PdPt₃S₄ (space group Fmmm) | MACE-MPA-0 (machine-learned potential) | atomic volume 19.2 Å³/atom
L12 Ni₃Fe(111) surface, 4.0 Å thick film | PBE | calculated E_g 0.00 eV
Pb4SnSe5 (space group I4/mmm), (100) surface, 4.3 Å film | PBE | ionization potential 4.70 eV
WReS₄ (space group Cm) | r2SCAN+rVV10 | DOS within ~0.2 eV of E_F 0.409 states/eV per atom